Computed values

crystal	space group	system	functional	binding energy of an extra helium atom to the host lattice [eV]	volume occupied by a single inserted He atom [Å3]	ΔM_tot of the cell on adding one He atom [μ_B]
As₂KSi₁₀TaTi₅	Imm2	He in an interstitial position (Heᵢ)	r2SCAN	-0.83	5.5	0.00
Lu₂N₈Sc₄W	P-4m2	He in an interstitial position (Heᵢ)	r2SCAN	-1.40	4.7	0.00